Compound & System & Theory & Remark & Lowest segregation energy, referenced to an interstitial site in bulk Cu (negative values favour segregation) [eV] \\
\hline
O segregated at the Σ9 (221)[1-10] symmetric tilt grain boundary in fcc Cu & solute concentration at the boundary of 1 atom/0.77 nm² & r²SCAN & this method missed its lab check & -0.91 \\